Calculated properties

- silanol-terminated SiO2 (α-cristobalite, (101) face) with 4.9 single ≡Si–OH sites per nm², Cl atom (in Cl3H2HfO3Zr; bonded to Zr; accepting an H bond from O; one of 3 alike) of the adsorbed product of the step Hf-O-H* + ZrCl4 → Hf-O-ZrCl3* + HCl (earlier: HfCl4 binds at O-H and loses Cl as HCl, then H2O replaces the grafted group's Cl with OH, releasing HCl (three times)), coverage 0.61 per nm²: HSE06 ΔSCF on r2SCAN+rVV10 geometries (remark: not checked against measurements; the product may have lower forms) Cl 2p3/2 core-electron binding energy shift (ΔCEBE) relative to Cl bound to Zr in an isolated ZrCl4 molecule -1.42 eV
- hydroxylated α-Al2O3(0001) termination with 15.3 μ-OH/nm², Cl atom (in Cl4Mo; bonded to Mo; one of 4 alike) of the adsorbed product of the step O-H* + MoCl5 → O-MoCl4* + HCl, coverage 0.73 per nm²: HSE06 ΔSCF on r2SCAN+rVV10 geometries (remark: not checked against measurements; the product may have lower forms) Cl 2p3/2 core-electron binding energy shift (ΔCEBE) relative to Cl bound to H in an isolated HCl molecule -4.62 eV
- adsorbate-free Ir (111) facet, Cl atom (in ClSi; bonded to Si) of reacted SiCl2 (split into ClSi (on Ir) and Cl (on Ir)), coverage 0.98 per nm²: RPBE ΔSCF on r2SCAN+rVV10 geometries (remark: not checked against measurements; other products may be lower) Cl 2p3/2 XPS chemical shift referenced to Cl bonded to Si in the free SiCl2 molecule after addition of the adsorbate-free surface's work function -1.57 eV
- Ru(0001), with a full layer of H in fcc hollows, Cl atom (bonded to 3 Ru of the surface) of reacted Cl2 (split into 2 × Cl (on Ru)), coverage 0.99 per nm²: r2SCAN ΔSCF on r2SCAN+rVV10 geometries (remark: not checked against measurements; other products may be lower) Cl 2p3/2 binding energy shift relative to Cl bonded to Cl in gas-phase Cl2, after adding the work function of the adsorbate-free surface -4.33 eV, initial-state component of the Cl 2p3/2 binding-energy shift with respect to Cl bonded to one other Cl in the free Cl2 molecule (vacuum-referenced by adding the adsorbate-free surface's work function) -0.36 eV, final-state relaxation contribution to the Cl 2p3/2 chemical shift referenced to Cl bonded to Cl in the free Cl2 molecule with the pre-adsorption surface work function added -3.97 eV